## SnSi₅C₄Ge₂ in P3m1, trigonal, +3% biaxial strain in the (10-10) plane
PBE results
c lattice constant: 17.88 Å
mass per unit volume: 4.112 g/cm³
mean distance to the closest neighbouring atom: 2.014 Å
shortest Ge–neighbor distance in the first coordination shell: 2.306 Å
maximum first-shell bond length around germanium: 2.480 Å
relative change in the (101̄0) interplanar spacing: -2.023 %

## 3R-tungsten disulfide, -2% biaxial strain in the (10-10) plane
PBE+D3(BJ) results
c lattice constant: 17.76 Å
mass per unit volume: 8.172 g/cm³
mean distance to the closest neighbouring atom: 2.395 Å
shortest W–neighbor distance in the first coordination shell: 2.394 Å
maximum first-shell bond length around tungsten: 2.412 Å
relative change in the (101̄0) interplanar spacing: 0.586 %
measured: unstrained WS2 (3R, R3m): a = 3.162, c = 18.35 Å, density 7.73 g/cm³